DFT results

compound & theory & remark & ΔE_ads from the free atom (negative = exothermic) [eV] \\
\hline
one Mo adatom on the Ir(111) surface biaxially compressed by 1.5% & r²SCAN+rVV10 & this method missed its lab check on metal adatoms & -4.611 \\